formula & case & method & remark & energy of the transition state with respect to the separated reactants [eV] & E_TS − E_IS, with the adsorbed state as initial state (IS) [eV] \\
\hline
non-crystalline Si3N4 with 4.3 surface NH2 and 4.3 surface NH per square nanometer & reaction [C4H10N]H* + Hf(NMe2)4 → [C4H10N]Hf(NMe2)3* + HNMe2 (Hf(NMe2)4 = tetrakis(dimethylamido)hafnium) at a full inhibitor layer of butylamine (bound by BuNH2 → C4H11N*; 1.7 per nm²), simulation cell cross-section 1.16 nm² & HSE06-D3(BJ)//r2SCAN+rVV10 & not checked against measurements; an unconfirmed saddle; its edge-sharing tetrahedra may be unusually reactive; one patch of a glass that a learned potential made; other bonds change too; the slab has a lower form & -0.35 & 0.86 \\